Formula; Space group; Case; Theory; Result
CuCoFe2; P2/m; biaxially strained by +3.6% in the (001) plane, cell otherwise fixed; DFT-LDA; magnetic moment 1.73 μB per atom
Hf3BC2; I4/mmm; under 4 GPa pressure; GGA-PBE; "lattice constant a 3.310 Å; lattice constant c 14.00 Å; density 12.35 g/cm³; mean distance to the nearest neighbour 2.292 Å; shortest distance from B to its first shell of neighbours 2.340 Å; longest distance from B to its first shell of neighbours 2.376 Å"